Computed values

an O₂ molecule at an interstitial site in amorphous InGaZnO with an In:Ga:Zn ratio of 10:1:1 (at a site beside a void where it rests at charge 0 as a triplet O2 molecule, with O bonded to In at 2.61 Å, and O bonded to Zn at 2.40 Å) was studied in DD-PBE0 (remark: a learned potential made the glass; not checked against measurements, and a related check on crystals missed; one site in one model), where its charge-state transition level (0/2-) under the CBM equals 0.77 eV, its charge-state transition level (0/1-) under the CBM equals 0.84 eV and its charge-state transition level (1-/2-) under the CBM equals 0.70 eV.
Within r2SCAN+rVV10, polar orthorhombic (Pca21) Hf₀.₅Zr₀.₅O₂ with Sc on 6.25% of the cation sites and compensating vacancies on 1.56% of the O sites (clamped to the polar phase's (001) plane at -3% biaxial strain, in its own lowest orientation, one quasi-random Hf15Zr15Sc2O63 cell) (remark: not checked against measurements) is found to have a shortest lattice parameter of the pseudocubic cell of 4.889 Å, a middle pseudocubic lattice parameter of 5.084 Å and a longest edge of the pseudocubic cell of 5.303 Å.
An ordered monolayer of the sulfonic acid C8H18O3S (R-SO3H → RSO3* + ½ H2, R = octyl) on bare W(110) (4.72 molecules per nm², 1 per cell) was studied in optB88-vdW on rev-vdW-DF2 geometries (remark: not checked against measurements; noisy by about 0.05 eV), where its work function Φ of the uncoated substrate equals 5.07 eV.
O-vacancy defect near the interface of an amorphous ZrO₂ film on amorphous SiO₂ (1.5 Å into the amorphous SiO2 from interface 1, total charge +1, reaction: H in the O vacancy → the vacancy + H on a nearby anion) was studied in r2SCAN + transition-state theory with a kT/h prefactor (remark: one path at one site in one model; may include a change elsewhere in the stack; not checked against measurements), where its order of magnitude, log10(k/s⁻¹), of the forward rate with zero-point vibrational energy correction at 125 °C equals -17.9, its order of magnitude, log10(k/s⁻¹), of the forward rate with zero-point vibrational energy correction at 400 °C equals -5.1, its log10 kr (s⁻¹, ZPE-corrected, T = 125 °C) equals 9.3 and its log10 kr (s⁻¹, ZPE-corrected, T = 400 °C) equals 11.0.
the surface reaction Al(N(CH₃)₃)_ad → Al_ad + N(CH₃)₃_ad on the (111) facet of Cu was studied in harmonic transition-state theory on r2SCAN+rVV10//rev-vdW-DF2 (remark: the same calculation in rev-vdW-DF2 missed its lab check on barriers), where its log10 kf(200 °C) in s⁻¹ equals 3.4, its log10 kf(300 °C) in s⁻¹ equals 5.2, its log10 kf(400 °C) in s⁻¹ equals 6.4 and its log10 of the backward rate constant in site⁻¹ s⁻¹ at 300 °C and unit coverages equals 8.7.
Within r2SCAN-D4//ωB97X-D3(BJ), the gas-phase dissociative ionization e⁻ + ZnCl2(NMe3) → ZnCl(NMe3)⁺ + Cl + 2 e⁻ (remark: not checked against measurements) is found to have a thermodynamic threshold (T = 0 K) of 10.47 eV.
an isolated system of one neutral helium atom and one neutral oxygen atom (lowest electronic state found, spin-unrestricted) was studied in scalar-relativistic r2SCAN, where its total spin squared ⟨S²⟩ at an interatomic distance of 1.2 Å equals 0.00, its total spin squared ⟨S²⟩ at an interatomic distance of 1.3 Å equals 2.01, its total spin squared ⟨S²⟩ at an interatomic distance of 1.4 Å equals 2.01, its total spin squared ⟨S²⟩ at an interatomic distance of 1.5 Å equals 2.01, its total spin squared ⟨S²⟩ at an interatomic distance of 1.6 Å equals 2.01 and its total spin squared ⟨S²⟩ at an interatomic distance of 1.8 Å equals 2.01.
Within PBEsol on HSE06 geometries, a H interstitial in Si₂N₂O (Cmc2₁, No. 36) (charge 0, spin 1/2, about Cs symmetry, nucleus: Si with 1 O at 1.62 Å and 3 N at 1.72 to 1.73 Å, 2.87 Å from the atom with the most spin, mean of 2 alike) (remark: this charge is never the stable one; the isotropic part lacks core polarization) is found to have an isotropic HFCC of ²⁹Si of -1.10 MHz and an anisotropic HF interaction constant b for ²⁹Si (defined by A∥ = a + 2b) of -0.55 MHz.
Within transition-state theory on ωB97M-V//PBE0-D3(BJ), the gas-phase reaction MoF5 + SiH4 → MoHF4 + SiH3F (remark: not checked against measurements) is found to have a log10 k_eff (s⁻¹) per molecule at 100 Pa co-reactant pressure and 200 °C of -2.9, a log10 k_eff (s⁻¹) per molecule at 100 Pa co-reactant pressure and 300 °C of -2.0 and a log10 k_eff (s⁻¹) per molecule at 100 Pa co-reactant pressure and 400 °C of -1.3.
Within r2SCAN+rVV10//rev-vdW-DF2, H2 adsorbed on Si-terminated ZrSi2(021) (axes c < a < b) (remark: the same calculation in rev-vdW-DF2 missed its lab check on binding energies) is found to have a G_ads (harmonic), 10 Pa, 200 °C of 0.84 eV, a G_ads (harmonic), 10 Pa, 300 °C of 1.03 eV and a G_ads (harmonic), 10 Pa, 400 °C of 1.23 eV.
wurtzite AlN with Lu on 16.7% of the cation sites (stress-free, one quasi-random Al40Lu8N48 cell, single domain) was studied in PBEsol (remark: the same calculation in r2SCAN+rVV10 missed its lab check), where its d33 equals 11.5 pm/V, its d31 equals -4.7 pm/V, its d15 equals -3.5 pm/V and its d33,f piezo coefficient of a clamped thin film (c-axis direction) equals 7.25 pm/V.
Within r2SCAN, fluorine at the coincidence-lattice interface between the (001) faces of W and TiN (substituting on the most compressed W site, one solute atom per 0.80 nm², matched at 8:9 surface cells, rotated by 45°, TiN strained by -0.2% and -0.2%) (remark: not checked against measurements; an idealized interface, with no sites tried inside the TiN; the solute relaxes over 1 Å off that site) is found to have a solute segregation energy, referenced to a substitutional site in bulk W (negative values favour segregation) of -4.44 eV.
Mo(CO)6 adsorbed on a full inhibitor layer of 1,3-dimethylimidazol-2-ylidene (bound by IMe + H* → C5H9N2*; 0.7 per nm²) on a-SiO₂ with an OH site density of 4.1 sites/nm² (1.45 nm² cell) was studied in transition-state theory on rev-vdW-DF2//r2SCAN+rVV10 (remark: not checked against measurements; one patch of a glass that a learned potential made; the slab has a lower form; with estimated vibrations), where its Arrhenius activation energy Ea,des for desorption of the intact molecule, T = 250 °C equals 0.41 eV, its log10 of the first-order rate constant for molecular desorption in s⁻¹ at 150 °C equals 11.5, its log10 of the first-order rate constant for molecular desorption in s⁻¹ at 250 °C equals 12.5 and its log10 of the first-order rate constant for molecular desorption in s⁻¹ at 350 °C equals 13.1.
An S atom (bonded to H and C, and to Hf of the surface) of intact adsorbed PhSH on HfO₂ (amorphous, 6.7 surface OH per nm²) (coverage 0.84 per nm²) was studied in r2SCAN+rVV10 (remark: one small patch, and a learned potential made the glass), where its S–H bond length equals 1.34 Å, its S–C bond length equals 1.77 Å, its S–Hf bond length to the surface equals 3.03 Å and its height z (z = 0 at the top heavy atom of the adsorbate-free surface) equals -0.8 Å.
the reaction Ti(CH3CH(CH3)O)4(NH2)* → Ti(CH3CH(CH3)O)4(NH)* + H* on N/Ti-terminated TiN(100) was studied in RPBE//rev-vdW-DF2, where its energy barrier for the surface reaction from the adsorbed initial state equals 1.44 eV.
Within rev-vdW-DF2//r2SCAN+rVV10, the reaction O-H* + HfCl4 → O-HfCl3* + HCl at a full inhibitor layer of (dimethylamino)trimethylsilane (bound by SiMe3(NMe2) + H* → SiC3H9* + C2H7N; 3.0 per nm²), less one molecule per cell, on hydroxylated monoclinic ZrO2(-111), with 4.5 bridging OH per nm² (1.33 nm² cell) (remark: not checked against measurements) is found to have a transition-state energy relative to the separated reactants of -1.11 eV, a transition-state energy relative to the adsorbed state of 0.62 eV, a shift of the transition-state energy by the inhibitor, inhibited less uninhibited surface, each at its best site of 0.84 eV, a ΔE_rxn (separated reactants → adsorbed products) of -1.54 eV and a reaction energy including product desorption, relative to the separated reactants of -1.27 eV.